First-principles data

Formula; Symmetry; System; Method; Remark; Theoretical band gap in the photodiode [eV]
In3As2P; P3m1; wavelength: 850, thickness: 1500, diameter: 30, bias: 3, gap: HSE06, bands: hse06; HSE06, with r2SCAN's spin-orbit correction; -; 0.58
Ga5P3Se3; Pmc2_1; wavelength: 430, thickness: 400, diameter: 20, bias: 0.8, gap: HSE06, bands: semilocal, shift: 0.07; HSE06, with r2SCAN's spin-orbit correction and a shift set by hand; with an input set by hand; 2.13
CdZn(CN2)2; I2_12_12_1; wavelength: 248, thickness: 2000, diameter: 50, bias: 3, gap: HSE06, bands: semilocal; HSE06, with r2SCAN's spin-orbit correction; -; 4.11
ZrTaN3; R-3; wavelength: 355, thickness: 2000, diameter: 80, bias: 5, gap: HSE06, bands: semilocal; HSE06, with r2SCAN's spin-orbit correction; -; 2.65
RbNbS2; P-6m2; wavelength: 780, thickness: 1500, diameter: 20, bias: 2, gap: HSE06, bands: hse06; HSE06, with r2SCAN's spin-orbit correction; -; 1.03
HgGe2O5; Pbam; wavelength: 355, thickness: 2000, diameter: 80, bias: 5, gap: HSE06, bands: semilocal, hole mobility: 12.3; HSE06, with r2SCAN's spin-orbit correction; with an input set by hand; 2.29
indium monotelluride (InTe); R3m; wavelength: 940, thickness: 600, diameter: 5, bias: 1.2, gap: HSE06, bands: hse06; HSE06, with r2SCAN's spin-orbit correction; -; 0.91
BaGe2PN5; P212121; wavelength: 248, thickness: 2000, diameter: 50, bias: 3, gap: HSE06, bands: semilocal, shift: 0.44; HSE06, with r2SCAN's spin-orbit correction and a shift set by hand; with an input set by hand; 4.27
lanthanum lutetium oxide (LaLuO3); Pnma; -; HSE06, with r2SCAN's spin-orbit correction; -; 6.16
TiSi39C40; Pm; wavelength: 355, thickness: 2000, diameter: 80, bias: 5, gap: HSE06, bands: semilocal; HSE06, without spin-orbit coupling; -; 2.35
MgInGaTe2Se2; P1; -; HSE06, with r2SCAN's spin-orbit correction; -; 1.94
K3Na(TeO3)2; P-3; -; HSE06, with r2SCAN's spin-orbit correction; -; 4.55
In2SbSe2; C2/m; wavelength: 980, thickness: 1000, diameter: 20, bias: 1, gap: HSE06, bands: hse06; HSE06, with r2SCAN's spin-orbit correction; -; 1.03
indium oxyhydroxide (InO(OH)); Pmn2_1; wavelength: 248, thickness: 2000, diameter: 50, bias: 3, gap: HSE06, bands: semilocal; HSE06, with r2SCAN's spin-orbit correction; -; 3.61
gallium oxide (Ga2O3); R-3; wavelength: 193, thickness: 1200, diameter: 40, bias: 3, gap: HSE06, bands: semilocal; HSE06, with r2SCAN's spin-orbit correction; -; 4.26
Hg4ZnAs2Br4; I-4; wavelength: 355, thickness: 2000, diameter: 80, bias: 5, gap: HSE06, bands: semilocal; HSE06, with r2SCAN's spin-orbit correction; -; 2.49
Ba6Mg12Bi11Sb; P31m; wavelength: 980, thickness: 1000, diameter: 20, bias: 1, gap: HSE06, bands: hse06; HSE06, with r2SCAN's spin-orbit correction; -; 0.57
CaCd(CN2)2; R-3m; wavelength: 248, thickness: 2000, diameter: 50, bias: 3, gap: HSE06, bands: semilocal; HSE06, with r2SCAN's spin-orbit correction; -; 4.14
Mg3TeSe2; P6_3/mmc; wavelength: 355, thickness: 2000, diameter: 80, bias: 5, gap: HSE06, bands: semilocal; HSE06, with r2SCAN's spin-orbit correction; -; 1.30
Y3CNS; P3m1; wavelength: 850, thickness: 600, diameter: 5, bias: 1.2, gap: HSE06, bands: hse06; HSE06, with r2SCAN's spin-orbit correction; -; 0.63
Ba4SrO5; I4/m; wavelength: 248, thickness: 2000, diameter: 80, bias: 5, gap: HSE06, bands: semilocal; HSE06, with r2SCAN's spin-orbit correction; -; 3.44
chalcopyrite zinc germanium arsenide; I-42d; wavelength: 630, thickness: 500, diameter: 5, bias: 0, gap: HSE06, bands: semilocal, shift: 0.16; HSE06, with r2SCAN's spin-orbit correction and a shift set by hand; with an input set by hand; 1.12
Ge3O3N2; Cmc21; wavelength: 248, thickness: 2000, diameter: 50, bias: 3, gap: HSE06, bands: hse06; HSE06, with r2SCAN's spin-orbit correction; -; 3.55
HgZn7Te8; F-43m; wavelength: 670, thickness: 2500, diameter: 30, bias: 5, gap: HSE06, bands: semilocal; HSE06, with r2SCAN's spin-orbit correction; -; 1.48
MgIn2Te2Se2; C2; wavelength: 430, thickness: 400, diameter: 20, bias: 0.8, gap: HSE06, bands: semilocal; HSE06, with r2SCAN's spin-orbit correction; -; 1.77
CdGeSe3; C222_1; wavelength: 470, thickness: 500, diameter: 20, bias: 1.2, gap: HSE06, bands: semilocal; HSE06, with r2SCAN's spin-orbit correction; -; 2.29
ThSn2O6; Pca2_1; wavelength: 248, thickness: 2000, diameter: 80, bias: 5, gap: HSE06, bands: semilocal; HSE06, with r2SCAN's spin-orbit correction; -; 3.11
Zn6Ge5SiAs12; I-4; wavelength: 630, thickness: 500, diameter: 5, bias: 0, gap: HSE06, bands: semilocal; HSE06, with r2SCAN's spin-orbit correction; -; 1.12
InAl4Bi2Sb3; I-4m2; -; HSE06, with r2SCAN's spin-orbit correction; -; 0.74
W2P4TeSe3; Pm; wavelength: 630, thickness: 500, diameter: 5, bias: 0, gap: HSE06, bands: semilocal; HSE06, with r2SCAN's spin-orbit correction; -; 0.92
LaV3O9; P2_1/m; -; HSE06, with r2SCAN's spin-orbit correction; -; 4.20
In2Si2O7; C2/m; wavelength: 248, thickness: 2000, diameter: 80, bias: 5, gap: HSE06, bands: semilocal; HSE06, with r2SCAN's spin-orbit correction; -; 4.72